Simulation summary

Compound, Case, Functional, Remark, Result
bare W(110) surface, "reaction [C4H10O3Si]H* + MoCl5 → [C4H10O3Si]MoCl4* + HCl at a full inhibitor layer of butyltrihydroxysilane (bound by Si(nBu)(OH)3 → SiC4H11O3* + ½ H2; 5.4 per nm²), less one molecule per cell,, in-plane cell area 1.48 nm²", r2SCAN+rVV10, not checked against measurements; an unconfirmed saddle; the reference layer relaxed to a lower form, E_TS relative to the separated reactants -1.65 eV
"Co native oxide surface model: wurtzite CoO(0001), 5.7 OH/nm², all bridging", "full inhibitor layer of butylphosphonic acid (bound by BuPO3H2 → PC4H10O3* + H*), in-plane cell area 1.40 nm², areal density of 2.8 molecules/nm²", r2SCAN+rVV10, this method missed its lab check on layers' densities and losses; some protons have moved, average ΔE of reaction per molecule -3.17 eV